DFT results

With HSE, we obtain for IrSb2 (P2_1/c, No. 14) (temperature: 300) a lattice thermal conductivity along c at 300 K by the Boltzmann equation in HSE06 of 23.28 W/(m K).
With HSE, we obtain for Mg2VN3 (Cmc2_1, No. 36) (temperature: 300) a lattice thermal conductivity along c at 300 K by the Boltzmann equation in HSE06 of 36.60 W/(m K).
Calculations on RhAs2 (P2_1/c, No. 14) (temperature: 300) with HSE yield a lattice thermal conductivity along c at 300 K by the Boltzmann equation in HSE06 of 34.59 W/(m K).
With HSE, we obtain for TlPd2Se3 (P-3m1, No. 164) (temperature: 300) a lattice thermal conductivity along c at 300 K by the Boltzmann equation in HSE06 of 0.21 W/(m K).
With HSE, we obtain for MgCd2Se2S (Cmc2_1, No. 36) (temperature: 300) a lattice thermal conductivity along c at 300 K by the Boltzmann equation in HSE06 of 5.47 W/(m K).
Calculations on ordered In0.5Al0.5O (R-3m, No. 166) (temperature: 300) with HSE (remark: metallic, and in good metals electrons carry most of the heat; the lattice part leaves out scattering by electrons, so may be too high) yield a lattice thermal conductivity along c at 300 K by the Boltzmann equation in HSE06 of 24.60 W/(m K).
Calculations on Mg2HgZnS4 (I-42m, No. 121) (temperature: 300) with HSE yield a lattice thermal conductivity along c at 300 K by the Boltzmann equation in HSE06 of 3.77 W/(m K).
With HSE, we obtain for LaGaTe2 (R-3m, No. 166) (temperature: 300, grain: 20) a lattice thermal conductivity along c at 300 K by the Boltzmann equation in HSE06 of 0.65 W/(m K).